Simulation summary

W8Ru [I4/mmm], (100) surface, 9.4 Å film
functional: DFT-LDA
remark: doubtful: it includes the strain energy of another functional's geometry
surface energy σ: 4.5 J/m2

CsVCl6(110) surface [F-43m], 10.6 Å film
functional: HSE
surface energy σ: 0.0 J/m2

chalcopyrite AgInSe2(110) surface [I-42d], 6.4 Å film
functional: PET-OMat-S+D3(BJ) (machine-learned potential)
surface energy σ: 0.5 J/m2

scheelite-type LiScF4(001) surface, 10.0 Å film
functional: DFT-LDA
remark: doubtful: it includes the strain energy of another functional's geometry
surface energy σ: 0.8 J/m2

ordered InP0.8As0.2(11-20) surface [R-3m], 5.8 Å film
functional: PET-MAD-S 1.6 (machine-learned potential)
surface energy σ: 0.8 J/m2

atokite (Pd3Sn), (311) slab, 6.0 Å film
functional: GGA-PBEsol
surface energy σ: 1.7 J/m2

Ca2CuGe2 [C2/m], (010) surface, 6.5 Å film
functional: GGA-PBEsol
surface energy σ: 1.2 J/m2

CaYRh4Sn2 [P-6m2], (11-20) surface, 4.4 Å film
functional: PET-OMat-S (machine-learned potential)
surface energy σ: 1.1 J/m2